Computed values

Calculations on the (131) surface of W3B (space group Cmcm) with r2SCAN yield an E_surf of 3.3 J m-2.
Calculations on the (111) surface of tetragonal Cs₄O (space group #141) with r²SCAN+rVV10 (remark: perhaps lowered by a distortion) yield an E_surf of 0.1 J m-2.
With r2SCAN, we obtain for C14 Fe₂Sc (space group #194) a bulk modulus B_0 of 111 GPa.
With HSE06, we obtain for orthorhombic SnZn₂GeN₄ (space group #31) a computed direct gap E_g^dir of 1.98 eV, a calculated density of 6.36 g cm⁻³ and an energy above the lowest-energy combination of other phases of 25 meV/atom.